BNi2 in Pnma by DFT-r2SCAN => shear modulus 89 GPa, Young's modulus 240 GPa
Ag2Pd in C2/m by r2SCAN+rVV10 => total magnetic moment per atom 0.00 μB per atom